DFT results

MoRuSi in Pnma, no. 62 | r2SCAN | calculated band gap 0.00 eV
Ni6Ru2Al7Si2 in P-3m1 | r2SCAN | calculated band gap 0.00 eV